Q: What does r²SCAN-L give for GaIn3As4 [P2/m] (at 1.5 GPa)?
A: The density of states within about 0.2 eV of the Fermi level is 0.379 states/eV per atom.

Task: estimate the EAM (force field) result for tetragonal Ta₃W₂ [#139].
Answer: lowest optical phonon at the zone centre (negative if imaginary) 89.98 cm⁻¹

Q: What does optB86b-vdW give for tetragonal Lu₂SiGeS₂ [#115] (remark: doubtful: it includes the strain energy of another functional's geometry)?
A: The energy of mixing from LuGeS and LuSiS in the P4/nmm structure is 5.972 meV/atom.

Task: estimate the r²SCAN result for stannite Cu₂CdSnTe₄.
Answer: volume 30.3 Å³ per atom